## PH3 adsorbed on AlN(10-10), with one OH on each top Al and one H on each top N, coverage 1.08 per nm², intact
r²SCAN+rVV10 results
remark: the surface is metastable, as it has a lower form
shortest nonbonded distance from adsorbate P to surface H: 2.77 Å
largest change in P-H bond length on adsorption: -0.003 Å